{"compound": "wurtzite-type GaN with lanthanum substituted on 25% of the cation sites", "system": "stress-free, single Ga36La12N48 special quasirandom structure, collective polarization reversal through the hexagonal-BN-like intermediate", "method": "HSE06 on r2SCAN+rVV10 geometries", "calculated band gap (at the transition state) [eV]": 1.88}
{"compound": "monoclinic (P21/c) HfO2 with Lu on 12.5% of the cation sites and compensating vacancies on 3.12% of the O sites", "system": "stress-free, one quasi-random Hf28Lu4O62 cell", "method": "DFT (PBEsol)", "remark": "not checked against measurements", "calculated band gap (counting any defect levels) [eV]": 3.67}